compound	space group	system	method	remark	result
wurtzite GaN	P63mc	Li on Ga's site next to interstitial Li, charge +1, spin 1, about Cs symmetry, nucleus: Ga with 4 N at 1.93 to 1.94 Å, 1.94 Å from the atom with the most spin	hybrid DFT (HSE06)	-	⁶⁹Ga quadrupole coupling constant 14.1 MHz; ηQ 0.04; Voronoi spin population of the atom -0.007 electrons; s-orbital spin population in the atom's PAW sphere -0.005 electrons; atomic p spin population ρp (PAW sphere) -0.012 electrons; atomic d spin population ρd (PAW sphere) 0.008 electrons
monoclinic Ga2O3	-	Cl_O-Ca_Ga complex, charge +1, spin 1/2, on the O site with 3 Ga at a mean 1.91 Å and the Ga site with 6 O at a mean 2.00 Å, about C1 symmetry, nucleus: Ga with 6 O at 1.92 to 2.07 Å, 2.07 Å from the atom with the most spin	PBEsol on HSE06 geometries	-	⁶⁹Ga quadrupole coupling constant 10.5 MHz; Voronoi spin population of the atom -0.005 electrons
4H-SiC	P6_3mc	Ga_Si-F_C complex, 4H polytype, charge +1, spin 1/2, on the hexagonal site of Si and the quasi-cubic site of C, about C1 symmetry, nucleus: Ga with 3 C at 1.94 to 1.95 Å, part of the defect, 3.44 Å from the atom with the most spin	r2SCAN on HSE06 geometries	this charge is never the stable one	⁶⁹Ga quadrupole coupling constant 109 MHz; Voronoi spin population of the atom 0.058 electrons
monoclinic ZrO2	-	Ta_Zr-Ga_Zr complex, charge +1, spin 1/2, about C1 symmetry, nucleus: Ga with 6 O at 1.91 to 2.15 Å, part of the defect, 2.15 Å from the atom with the most spin	r2SCAN on HSE06 geometries	a lower, rearranged state exists	⁶⁹Ga quadrupole coupling constant 20.1 MHz; Voronoi spin population of the atom -0.008 electrons